CoSi (space group P213), O trapped at a vacancy of Si, O next to 1 Si and 3 Co by PBEsol on rescaled r2SCAN geometries (remark: not checked against measurements) → binding energy of interstitial O to the vacancy (positive if they attract, without zero-point energy) 2.11 eV, binding energy of interstitial O to the vacancy (positive if they attract, with zero-point energy from r2SCAN) 2.14 eV
gas-phase protolysis Pt(acac)2 + HCl → Pt(acac)Cl + Hacac, Hacac: acetylacetone (enol), acac: acetylacetonate by PBE0-D3(BJ)//ωB97X-D3(BJ) (remark: the same calculation in ωB97M-V missed its lab check on activation energies; the saddle lies below the separated products) → activation enthalpy at 298 K (from separated reactants, singlet path) 101.1 kJ/mol
Ti(NH2)Cl2* → Ti(HCl)(NH)Cl* on N/Ti-terminated TiN(100) by RPBE//rev-vdW-DF2 → activation barrier from the adsorbed reactant 2.35 eV
Pca2₁ ZrO2 with 6.25% Ti on the cation sites, (111) film at 0% biaxial strain, one quasi-random Zr30Ti2O64 cell, uniform polarization reversal through the tetragonal structure by r2SCAN+rVV10 (remark: this method missed its lab check; real films switch at far lower fields) → intrinsic coercive field from the path's steepest slope (forward) 9.0 MV/cm, intrinsic coercive field from the path's steepest slope (backward) 9.5 MV/cm
gaseous MoOBr, name: bromooxomolybdenum by B2GP-PLYP-D3(BJ)//ωB97X-D3(BJ) (remark: not checked against measurements) → vertical ionization energy 8.23 eV, adiabatic ionization energy 8.08 eV, vertical electron affinity 1.43 eV
zinc blende Al0.75Sc0.25N doped with 2.08% Y on the cation sites, stress-free, one quasi-random Al35Sc12YN48 cell by DFT (r2SCAN) (remark: not checked against measurements) → lattice constant a 4.515 Å
rhombohedral YOF, P atom occupying an O lattice site (P_O) by hybrid DFT (HSE06) → distance from the P atom to its nearest neighbour, O (charge +5) 1.57 Å, displacement of the P atom from the lattice site (charge +5) 0.79 Å, distance from the P atom to its nearest neighbour, O (charge +3) 1.66 Å, displacement of the P atom from the lattice site (charge +3) 0.70 Å, distance from the P atom to its nearest neighbour, O (charge +1) 1.79 Å, displacement of the P atom from the lattice site (charge +1) 0.50 Å
a free-standing (001) film of 6 cation layers cut from α-PbO2-type (Pbcn) GeO2, indexed on a 4.3 × 5.3 × 4.8 Å cell, bare by PBEsol on r2SCAN+rVV10 geometries (remark: not checked against measurements) → surface energy (mean of both faces) 1.4 J/m², energy relative to the bulk rutile (P42/mnm) phase 434.0 meV per cation, energy of the crystal that it was cut from relative to the bulk rutile (P42/mnm) phase 98.0 meV per cation, magnitude of the difference between its faces' vacuum levels 0.00 eV
SiH4 adsorbate on Ru(0001) precovered with acetylacetonate (acac) at an areal density of 1.9 nm⁻², 1.59 nm² cell, acac: acetylacetonate by r2SCAN+rVV10//rev-vdW-DF2 (remark: the same calculation in rev-vdW-DF2 missed its lab check on clean surfaces; an adsorbed state may be short-lived; it may split as it lands) → adsorption energy (negative if bound) -0.86 eV
gaseous H2O2 by ωB97X-D3(BJ) → dipole moment 1.85 D
an isolated pair of neutral Tc and Te atoms, lowest electronic state found, relative to the separate atoms by scalar-relativistic r2SCAN (remark: not checked against measurements) → interaction energy (0.8 Å apart) 628.9 eV, interaction energy (0.9 Å apart) 396.5 eV, interaction energy (1 Å apart) 258.2 eV
the reaction CH3CH2OH* → CH2CH2OH* + H* on Co(0001) by harmonic transition-state theory on r2SCAN+rVV10//rev-vdW-DF2 (remark: the same calculation in rev-vdW-DF2 missed its lab check on barriers) → log10 of the forward rate constant in s⁻¹ (200 °C) 3.4, log10 of the forward rate constant in s⁻¹ (300 °C) 4.9, log10 of the forward rate constant in s⁻¹ (400 °C) 5.9, log10 of the backward rate constant in s⁻¹ (300 °C, per site at unit coverages) 5.2, log10 of the reaction probability per collision from the gas (300 °C) -4.9
gas-phase reaction cyclo[CH2CH2CH2CH2CH2CH2CHCH] → cyclo[CH2CH2CH2CHCHCH2CHCH] + H2 by rev-vdW-DF2//PBE0-D3(BJ) (remark: not checked against measurements) → reaction enthalpy at 298 K 96.1 kJ/mol
KNb4O6 (space group No. 123), r2SCAN structure by LAK → mean Fermi velocity 4.93 ×10⁵ m/s
gaseous IrCp(OH2), name: aqua(cyclopentadienyl)iridium by ωB97M-V//ωB97X-D3(BJ) (remark: not checked against measurements; a ground state's spin is unsure) → vertical ionization energy 5.91 eV, adiabatic ionization energy 5.68 eV, adiabatic electron affinity (the anion is in loosely held pieces) 0.64 eV
C/t-WSi2(112) adlayer system with atomic C on the Si termination, 1.24 nm² cell by r2SCAN+rVV10//rev-vdW-DF2 (remark: not checked against measurements; the surface itself rearranges; lies above a mixture of thinner and denser layers in rev-vdW-DF2) → mean formation energy per adsorbate (4.8 per nm², against CH4(g) and H2(g)) 2.42 eV, mean formation energy per adsorbate (7.2 per nm², against CH4(g) and H2(g)) 2.45 eV
HCOOH* → CHOH* + O* on Mo(110) already carrying 5.3 × 10¹⁴ Br adatoms/cm², 1.12 nm² cell by harmonic transition-state theory on RPBE//rev-vdW-DF2 (remark: the layer rearranges into a higher form than its reference, and a lower one may exist; an adsorbed state may be short-lived; the barrier may be too high, as the path starts above the reactants' lowest state) → log10 of the backward rate constant in s⁻¹ (300 °C, per site at unit coverages) 1.9
polar orthorhombic (Pca21) ZrO2 with 12.5% Si on the cation sites, the dopants filling adjacent cation planes in turn, normal to the a axis, stress-free, Zr28Si4O64 cell, single domain, axis 1 the long one and 3 along the polarization as counted from fluorite by hybrid DFT (HSE06) (remark: not checked against measurements) → piezoelectric constant d31 -2.0 pm/V, piezoelectric constant d32 -2.4 pm/V, piezoelectric constant d15 -1.7 pm/V, piezoelectric constant d24 11.0 pm/V
amorphous Si4O5N2 network, reaction Si-O + HF → Si-F + H-O of one molecule with one Si-O bond, at one 1.65 Å bond picked for a low product, with the attacked Si bonded to 2 O and 2 N, and the leaving O to 2 Si at an angle of 91° to the bond, in the product by r2SCAN+rVV10 (remark: a learned potential made the glass; the attacked bond doesn't fully break) → distance from the attacked Si to the leaving O 2.05 Å, distance from the attacked Si to the molecule's F 1.61 Å, distance from the molecule's F to the transferred H 3.16 Å, distance from the leaving O to the transferred H 0.97 Å
rock salt MgO, Ge atom occupying a Mg lattice site (Ge_Mg), charge +2, no free-carrier scattering, 1e20 defects/cm³ by PBEsol (partly with r2SCAN force constants) + T-matrix and Boltzmann transport (remark: the same calculation in r2SCAN missed its lab check on dopants that give free carriers; the defect's scattering is probably a little low) → lattice thermal conductivity at 300 K (free paths limited by boundaries to 20 nm) 16.8 W/(m K), lattice thermal conductivity at 300 K (free paths limited by boundaries to 100 nm) 25.8 W/(m K), lattice thermal conductivity at 300 K (free paths limited by boundaries to 1000 nm) 34.2 W/(m K)
reaction MoH(Cp)* → Mo(Cp)* + H* on Mo/N-terminated β-Mo2N(001) by optB88-vdW//rev-vdW-DF2 (remark: the same calculation in rev-vdW-DF2 missed its lab check) → activation barrier from the adsorbed reactant 0.53 eV
Al(CH3)2* + WO2Cl2* → Al(CH3)2Cl* + WO2Cl* on W(110) by harmonic transition-state theory on r2SCAN+rVV10//rev-vdW-DF2 (remark: the same calculation in rev-vdW-DF2 missed its lab check on barriers; only an estimate, as no saddle converged) → log10 of the backward rate constant in s⁻¹ (300 °C, per site at unit coverages) 8.1
wz-AlN:Zn,Zr with 4.17% Zn and 4.17% Zr as percentages of all cation sites, stress-free, one quasi-random Al44Zn2Zr2N48 cell, single domain by r2SCAN+rVV10 (remark: not checked against measurements) → piezoelectric constant e33 1.65 C/m², piezoelectric constant e31 -0.62 C/m², piezoelectric constant e15 -0.33 C/m², piezoelectric constant e31,f of a clamped film -1.15 C/m²
GaN(0001), with OH on three in four of the top Ga atoms and H2O on the rest, reaction O-H* + MoO2Cl2 → O-MoO2Cl* + HCl (first ligand exchange), 1.05 nm² cell by RPBE//r2SCAN+rVV10 (remark: not checked against measurements; other bonds change too; the polar slab has an unscreened field) → adsorption energy before reaction (negative if bound) 0.75 eV, reaction energy (from the separated reactants to the separated products) 0.70 eV, reaction energy (from the separated reactants to the adsorbed products, before desorption) 0.63 eV, desorption energy of the gaseous product 0.06 eV